{"compound": "LaCu6Ti8O24 (lanthanum copper titanium oxide)", "space_group": "Pm-3, no. 200", "method": "DFT-r2SCAN", "remark": "the magnetic order is undecided", "magnetic moment [Bohr magnetons per atom]": 0.0}
{"compound": "Ag6In6SbTe5S5At", "space_group": "P1, no. 1", "method": "HSEsol", "magnetic moment [Bohr magnetons per atom]": 0.0}
{"compound": "Ni5CuB6", "space_group": "Amm2", "method": "DFT-r2SCAN", "magnetic moment [Bohr magnetons per atom]": 0.0}
{"compound": "YFe4P2 (yttrium iron phosphide)", "space_group": "P42/mnm, no. 136", "method": "DFT-r2SCAN", "magnetic moment [Bohr magnetons per atom]": 1.5}